Computed values

Compound; Symmetry; Theory; Result
shandite-type Pd3Tl2S2; -; r2SCAN; "ħω_p,a 2.9 eV; ħω_p,c 2.7 eV"
Ti8C5; R-3m; r2SCAN; "ħΩ_p 1.9 eV; ⟨v_F²⟩^(1/2) 0.24 ×10⁶ m/s; spin-summed density of states at the Fermi energy 0.30 per eV per atom; λep 0.18; transport e-ph coupling strength (λtr) 0.18; phonon energy ħω where cumulative λtr(ω) reaches λtr/2 36 meV"
LiLaGe2; Pnma; r2SCAN; "ħΩ_p 2.0 eV; ⟨v_F²⟩^(1/2) 0.38 ×10⁶ m/s; spin-summed density of states at the Fermi energy 0.23 per eV per atom; λep 0.29; transport e-ph coupling strength (λtr) 0.29; phonon energy ħω where cumulative λtr(ω) reaches λtr/2 15 meV"
Zr9O2N4; P-3c1; r2SCAN; "ħω_p,a 2.5 eV; ħω_p,c 3.1 eV"